Cs3AgTe (#176), -1% uniaxial strain along [0001]; HSE06; energy relative to the unstrained cell: 0.380 meV/atom; uniaxial stress, positive in tension: -0.246 GPa
La2SeF2Cl2 (#166), +2.4% uniaxial strain along [1-100], other dimensions held; r2SCAN+D3(BJ); energy relative to the unstrained cell: 5.035 meV/atom; uniaxial stress, positive in tension: 2.878 GPa
rhombohedral BaTiO3, -2.4% uniaxial strain along [1-100]; r2SCAN; energy relative to the unstrained cell: 5.511 meV/atom; uniaxial stress, positive in tension: -6.075 GPa
NaAg3ZrSe4 (P-43m), +1% biaxial strain in the (111) plane; r2SCAN; energy relative to the unstrained cell: 0.570 meV/atom; mean in-plane stress, positive in tension: 0.328 GPa
Li4HF3 (#221), +2.25% shear strain between [110] and [001]; r2SCAN; energy relative to the unstrained cell: 0.792 meV/atom; shear stress: 1.412 GPa
Mg2ZnO3 (#9), +1.2% biaxial strain in the (001) plane; PET-OMat-S (machine-learned potential); energy relative to the unstrained cell: 2.608 meV/atom; mean in-plane stress, positive in tension: 2.788 GPa
CsAgHfF6 (#149), +4.5% shear strain between [1-100] and [11-20]; PET-OMat-S (machine-learned potential); energy relative to the unstrained cell: 0.694 meV/atom; shear stress: 0.221 GPa
rock-salt TaC (Fm-3m), -0.8% biaxial strain in the (110) plane; PET-OMat-S (machine-learned potential); energy relative to the unstrained cell: 2.690 meV/atom; mean in-plane stress, positive in tension: -4.907 GPa
Sr4ZrPb3O12 (#2), +1.6% biaxial strain in the (010) plane; r2SCAN; energy relative to the unstrained cell: 5.094 meV/atom; mean in-plane stress, positive in tension: 3.445 GPa
Cu2InGaTe4 (I-42m), +1.5% biaxial strain in the (001) plane; r2SCAN; energy relative to the unstrained cell: 2.610 meV/atom; mean in-plane stress, positive in tension: 0.953 GPa
Ga3AlNAs3 (Pm), -0.5% biaxial strain in the (001) plane; B3LYP; energy relative to the unstrained cell: 0.506 meV/atom; mean in-plane stress, positive in tension: -0.792 GPa
Nb10SnPb (#12), -1.5% uniaxial strain along [100]; PET-OMAD-S (machine-learned potential); energy relative to the unstrained cell: 1.951 meV/atom; uniaxial stress, positive in tension: -2.241 GPa
SnHfSiGeO7 (P1), -1.2% uniaxial strain along [001]; rev-vdW-DF2; energy relative to the unstrained cell: 0.578 meV/atom; uniaxial stress, positive in tension: -1.097 GPa
orthorhombic BaSi2 (Pnma), +1.6% biaxial strain in the (010) plane; r2SCAN; energy relative to the unstrained cell: 2.777 meV/atom; mean in-plane stress, positive in tension: 0.902 GPa
NaY2AgSe4 (#10), -3% uniaxial strain along [010]; r2SCAN; energy relative to the unstrained cell: 6.163 meV/atom; uniaxial stress, positive in tension: -2.667 GPa
wolframite-type ZnWO4, +2% uniaxial strain along [010], other dimensions held; r2SCAN+SOC; energy relative to the unstrained cell: 2.739 meV/atom; uniaxial stress, positive in tension: 3.833 GPa